amorphous HfO2 with 6.7 OH per nm², tetrakis(dimethylamido)hafnium adsorbed on a full inhibitor layer of HCOOH (bound by HCOOH + OH* → CHO2* + H2O; 6.7 per nm²), less one molecule per cell,, 1.19 nm² cell by ωB97M-V//r2SCAN+rVV10 (remark: not checked against measurements; one patch of a glass that a learned potential made) -> molecular adsorption energy (negative if bound) -1.37 eV
bare TiN(100) slab, Mo(CO)6 adsorbed on a full inhibitor layer of ethanol (bound by EtOH → C2H5O* + ½ H2; 6.7 per nm²), less one molecule per cell,, 1.78 nm² supercell by optB88-vdW//r2SCAN+rVV10 (remark: not checked against measurements) -> molecular adsorption energy (negative if bound) -0.71 eV
bare (0001) face of ruthenium, tricarbonyl(trimethylenemethane)ruthenium adsorbed on a full inhibitor layer of phenylphosphonic acid (bound by PhPO3H2 → PC6H6O3* + ½ H2; 1.9 per nm²), 1.57 nm² supercell by rev-vdW-DF2//r2SCAN+rVV10 (remark: not checked against measurements) -> molecular adsorption energy (negative if bound) -0.55 eV